Formula; Method; Remark; log10 k_uni (s⁻¹) in the high-pressure limit at 200 °C; log10 k_uni (s⁻¹) in the high-pressure limit at 300 °C; log10 k_uni (s⁻¹) in the high-pressure limit at 400 °C
gas-phase reaction BiH2Cl → BiH + HCl; transition-state theory on CCSD(T)//ωB97M-V; "not checked against measurements; the products need a change of spin"; -2.2; 0.6; 2.5
the gas-phase reaction ZnCl(OiPr) → ZnHCl + Me2CO; transition-state theory on CCSD(T)//PBE0-D3(BJ); not checked against measurements; -1.7; 1.0; 2.8
the gas-phase reaction BMe2(NEtMe) → BHMe2 + MeN=CHMe; transition-state theory on PBE0-D3(BJ); not checked against measurements; -12.3; -7.8; -4.7
gas-phase reaction Si(tBu)(NMe2)3 → SiH(NMe2)3 + Me2C=CH2; transition-state theory on ωB97M-V//PBE0-D3(BJ); not checked against measurements; -27.4; -20.5; -15.6
the gas-phase reaction Sb(OiPr)3 → Sb(OH)(OiPr)2 + propene; transition-state theory on CCSD(T)//PBE0-D3(BJ); not checked against measurements; -14.0; -9.2; -5.7
gas-phase reaction V(NEt2)4 → VH(NEt2)3 + EtN=CHMe; transition-state theory on r2SCAN-D4//PBE0-D3(BJ); not checked against measurements; -9.2; -5.3; -2.6
gas-phase reaction SnH3(iBu) → SnH2 + isobutane; transition-state theory on ωB97M(2)//PBE0-D3(BJ); not checked against measurements; -12.4; -7.9; -4.7
gas-phase reaction SiHMe(OEt)2 → SiHMe(OH)(OEt) + C2H4; transition-state theory on ωB97M(2)//PBE0-D3(BJ); not checked against measurements; -16.0; -10.9; -7.2
gas-phase reaction W(OMe)6 → WH(OMe)5 + HCHO; transition-state theory on CCSD(T)//PBE0-D3(BJ); not checked against measurements; -13.4; -8.7; -5.4
gas-phase reaction SnMe3(NHiPr) → SnMe3(NH2) + propene; transition-state theory on ωB97M-V//PBE0-D3(BJ); not checked against measurements; -16.4; -11.2; -7.6
the gas-phase reaction Hf(NEt2)(OMe)3 → HfH(OMe)3 + EtN=CHMe; transition-state theory on CCSD(T)//PBE0-D3(BJ); "not checked against measurements; the saddle lies below the separated products"; -6.2; -2.8; -0.5
gas-phase reaction Zn(NHMe)2 → ZnH(NHMe) + HN=CH2; transition-state theory on ωB97M-V//PBE0-D3(BJ); not checked against measurements; -7.4; -3.8; -1.2
gas-phase reaction Zr(NEt2)4 → Zr(NHEt)(NEt2)3 + C2H4; transition-state theory on ωB97M(2)//PBE0-D3(BJ); not checked against measurements; -16.7; -11.5; -7.8
gas-phase reaction Bi(iPr)3 → BiH(iPr)2 + propene; transition-state theory on r2SCAN-D4//ωB97M-V; not checked against measurements; -8.3; -4.4; -1.7
gas-phase reaction AsH2(iBu) → AsH + isobutane; transition-state theory on ωB97M-V//PBE0-D3(BJ); "not checked against measurements; the products need a change of spin"; -8.7; -4.9; -2.2
gas-phase reaction Bi(OiPr)3 → Bi(OH)(OiPr)2 + propene; transition-state theory on PBE0-D3(BJ); not checked against measurements; -12.6; -7.9; -4.5